Q: What does HSE06 give for the Sn$_{Au}^{0}$ defect in Au1 Sn1 Zr6 (No. 200) (32-atom cell, chemical potentials of the pure elements) (remark: doubtful: it includes the strain energy of another functional's geometry)?
A: The E$_{f}$ is -0.08 eV.

Q: What does PBEsol give for the V$_{As}^{0}$ defect in ordered AlP$_{0.5}$As$_{0.5}$ (No. 115) (supercell of 32 atoms)?
A: The total magnetic moment per cell is 0.926 μ_B and the largest local magnetic moment (spin contribution) is 0.041 μ_B.

Q: What does PBEsol give for the (100) surface of Cu1 Ir2 O6 (No. 136) (d$_{slab}$ = 6.7 Å)?
A: The γ$_{surf}$ is 1.65 J/m^2.

Q: What does PET-OMAD-S (machine-learned potential) give for Cd5 Pb3 S2 Se2 Te4 (No. 69)?
A: The highest Γ-point phonon frequency of the simulation cell is 234.2 cm⁻¹.

Task: estimate the PBEsol result for the Co$_{Bi}$ defect in Bi2 O10 Se3 (No. 15) (1 out of 4) (remark: doubtful).
Answer: computed max. energy gap near E$_{F}$ 1.062 eV

Task: estimate the HSE06 result for the (100) surface of Cu3 Pt1 (No. 139) (d$_{slab}$ = 5.6 Å) (remark: doubtful: it includes the strain energy of another functional's geometry).
Answer: γ$_{surf}$ 1.64 J/m^2

Task: estimate the HSEsol+SOC result for the (110) surface of Ca1 Se4 Y2 (No. 74) (d$_{slab}$ = 5.8 Å).
Answer: computed VBM–CBM gap 2.90 eV

Q: What does HSE06 give for Nb1 O8 Ti1 W2 (No. 25) (remark: doubtful: it relaxed to a cell whose proportions differ from the given one's by over 8%)?
A: The electronic DOS in a window of about ±0.4 eV centered on the Fermi energy is 0.327 states/eV per atom.